Simulation summary

## rhombohedral rubidium chromium fluoride (Rb3Cr4F12) in R-3, element: Cr
PBEsol+U+V results
mean U by linear response: 6.91 eV
mean V to the ligands by linear response: 1.61 eV
d share of the valence-band top by PBEsol+U+V: 71 %